{"formula": "orthorhombic CaAgGa", "sg": "Imm2, #44", "xc": "DFT (r2SCAN)", "formation energy per atom [eV/atom]": -0.46}
{"formula": "YHI2", "sg": "R3m", "xc": "r2SCAN+rVV10", "formation energy per atom [eV/atom]": -1.40}